Calculated properties

BAs (F-43m) with O on 3.12% of the As sites (1.1×10²¹ cm⁻³), periodic array of neutral dopants, at the undoped r2SCAN lattice, site symmetry mm2, no spin-orbit coupling; HSE06 on r2SCAN geometries (remark: not checked against measurements; another form is close in energy, and other methods may prefer it); calculated Ē_IB,maj − E_VBM of the lowest in-gap impurity band 0.45 eV; calculated lower band edge of the lowest impurity band in the majority-spin channel inside the gap, above the valence-band top 0.33 eV; calculated maximum energy of the lowest majority-spin defect band in the gap above the valence band edge 0.54 eV; lowest in-gap impurity-band filling (majority spin) 100 %; O weight of the lowest majority-spin impurity band in the band gap 5 %; weight on atoms neighboring O of the lowest majority-spin impurity band in the band gap 46 %
reaction Cu(hfac)(cod)* + O* → Cu(cyclo[CH2CH2CHCHCH2CHCHCH])(hfac)* + OH* on Cu(111), cod: 1,5-cyclooctadiene, hfac: hexafluoroacetylacetonate; RPBE//rev-vdW-DF2 (remark: a lower minimum lies just before the saddle); energy barrier measured from the isolated adsorbed reactants 1.26 eV
individual tungsten adatom on a two-monolayer pseudomorphic silver film on Mo(110); PBEsol (remark: not checked against measurements; the adatom is metastable, as it's lower once it enters or rearranges the surface; it may sink or react before it hops; the added element's arrangement is assumed); exchange diffusion barrier with a surface atom 0.719 eV
polar orthorhombic (Pca21) ZrO2 with Ce on 6.25% of the cation sites, (001) film, +2% epitaxial strain, one Zr30Ce2O64 SQS supercell; r2SCAN+rVV10; average polar anion displacement relative to the fluorite structure 0.253 Å
amorphous InGaZnO4 (cooled at 3 K/ps), hydroxyl's O at interstitial H (charge +1); r2SCAN with a full core hole (remark: such values missed their lab check; a learned potential made the glass; some sites include a lasting rearrangement of the glass); ΔE_onset(O K-edge), defect minus pristine at the same atom, mean of 3 sites bonded to 2 In 1.85 eV; O K-edge XANES onset energy shift with respect to the same atom in the defect-free host, averaged over the 5 sites where the absorber is bonded to 2 In and 1 Zn 1.93 eV; O K-edge XANES onset energy shift with respect to the same atom in the defect-free host, averaged over the 4 sites where the absorber is bonded to 1 In and 1 Ga 1.95 eV; O K-edge XAS onset shift versus the same atom in the defect-free cell, averaged over 3 sites with 1 In, 1 Ga and 1 Zn neighbours 1.46 eV; O K-edge XANES onset energy shift with respect to the same atom in the defect-free host, averaged over the 3 sites where the absorber is bonded to 1 In and 1 Zn 1.47 eV; O K-edge XANES onset energy shift with respect to the same atom in the defect-free host, averaged over the 4 sites where the absorber is bonded to 1 In and 2 Zn 1.77 eV
surface reaction Al(C2H5)2* + ZrCl4* → Al(C2H5)2Cl* + ZrCl3* on Al-terminated D0_23-ZrAl3(110); harmonic transition-state theory on rev-vdW-DF2 (remark: this method missed its lab check on barriers; a reactant or product has no intact minimum); log10 k_b (s⁻¹ per site, unit coverages) at 300 °C 11.0
gas-phase protolysis Pt(MeCp)(CH3)3 + HBr → Pt(MeCp)(CH3)2Br + CH4; ωB97M-V//ωB97X-D3(BJ) (remark: this method missed its lab check on activation energies); TS enthalpy at 298 K relative to separated reactants (singlet pathway, step 2 of 2) 80.7 kJ mol⁻¹
Al8SbAs7 (F-43m), Ta on Al's site, an ordered alloy, on the 16e site with 4 As neighbours at a mean 2.48 Å; r2SCAN; Q_Bader(Ta), q = +2 1.61 e; Q_Bader(Ta), q = +1 1.48 e; Q_Bader(Ta), q = 0 1.30 e
threefold-coordinated Ge (three Ge neighbours) with added F near the interface of nitrogen-incorporated GeO2 on Ge(001), depth in Ge = 0.9 Å, relative to interface 2; HSE06 (remark: one site in one model); net spin polarization N↑ − N↓ in charge state 0 0.00 μB; length of the shortest bond formed by the F atom, with Ge, charge state 0 1.761 Å; IAO partial charge on F (charge state 0) -0.52 e
MoSe2 under H-MoSTe (Te-Mo-S from the bottom), AbA BcB-stacked bilayer, stacking notation starts at the bottom, capitals mark anions, common in-plane lattice imposed on the layers; optB86b-vdW (remark: not checked against measurements); E_v vs. top-surface vacuum level -6.129 eV; CBM energy referenced to the top-surface vacuum level -5.404 eV
an extra Mn atom in organosilicate glass (SiCOH) with two methyl groups to three Si, charge 0, mean over cells' lowest sites; r2SCAN (remark: this method missed its lab check; the glass is a bond-switching model); NN distance around Mn 1.69 Å
amorphous In-Ga oxide (In:Ga = 1:5), O atom (neighbours Ga at 1.88 Å (which has 4 O), Ga at 1.92 Å (5 O), Ga at 1.92 Å (5 O)), defect-free, quenched sample 4, 1 eV broadening, energy scale calibrated to ZnO's measured peak; LAK with a full core hole on r2SCAN geometries (remark: such values missed their lab check; a learned potential made the glass); oxygen K-edge XAS onset (0.25 Mb cross-section threshold) 532.80 eV; absorption-weighted mean photon energy ⟨E⟩ at the O K edge from 528 to 548 eV 538.93 eV; energy of the 1st of 3 peaks in the oxygen K-edge X-ray absorption spectrum 534.5 eV; energy of the 2nd of 3 maxima in the oxygen K-edge X-ray absorption spectrum 537.5 eV; photon energy at the 3rd of 3 O K-edge absorption maxima 541.3 eV
zircon (ZrSiO4), point defect H_{i}, charge +1, C1 symmetry, local vibrational mode: the 2nd highest of 4, a bend or wag of H across its bond to O; r2SCAN; ω_harm 1243 cm-1; harmonic wavenumber after ¹⁶O → ¹⁸O isotopic substitution of one oxygen atom 1.00 Å from the defect's hydrogen 1240 cm-1
hydroxylated monoclinic HfO2(-111), with 2.3 terminal OH, 2.3 bridging OH and 2.3 H2O per nm², Xe atom (no bond to the surface) of reacted XeF2 (split into Xe (with no bond to the surface) and 2 × F (on Hf)), coverage 0.76 per nm²; r2SCAN ΔSCF on r2SCAN+rVV10 geometries (remark: not checked against measurements; other products may be lower); ΔE_B(Xe 3d5/2) relative to Xe bound to 2 F in XeF2(g) -4.03 eV; initial-state component of the Xe 3d5/2 binding energy shift with respect to Xe coordinated by 2 F atoms in gaseous XeF2 -2.95 eV; electronic relaxation part of the xenon 3d5/2 XPS shift, referenced to Xe attached to 2 F in XeF2 vapour -1.08 eV
RhCl3 + HBr → RhHBrCl3 (gas phase, oxidative addition); transition-state theory with Eckart tunneling on ωB97M-V//ωB97X-D3(BJ) (remark: this method missed its lab check on rates; a ground state's spin is unsure; needs a change of spin, so may be far slower; may be far slower at low pressure; a path in another spin may be far faster); decadic logarithm of the limiting high-pressure reaction probability per collision for the S = 1 pathway at 100 °C -14.4; decadic logarithm of the limiting high-pressure reaction probability per collision for the S = 1 pathway at 200 °C -12.0; decadic logarithm of the limiting high-pressure reaction probability per collision for the S = 1 pathway at 300 °C -10.4; decadic logarithm of the limiting high-pressure reaction probability per collision for the S = 1 pathway at 400 °C -9.3
h-BN (P63/mmc), C on N's site next to C on N's site, at the measured lattice, charge -1, spin 1/2, about C2v symmetry; HSE06; net spin magnetization summed over all B sites 0.18 electrons; net spin magnetization summed over all C sites 0.66 electrons; net spin magnetization summed over all N sites 0.16 electrons